Computed values

inverse spinel Fe2NiO4 (Imma) / r²SCAN / calculated electronic band gap 0.7 eV
cubic MgLi2Cl4 (Fd-3m) / HSE06 / calculated direct band gap 6.88 eV